Formula & Symmetry & Case & Method & Remark & B 1s initial-state CLS (binding-energy scale, perfect-crystal reference) of one atom at a distance of 3.8 Å from the defect centre [eV] \\
\hline
h-boron nitride & P6$_{3}$/mmc, No. 194 & vacancy on the N sublattice, experimental lattice constants, q = -1 & r2SCAN & such values missed their lab check, which had only other elements & -0.85 \\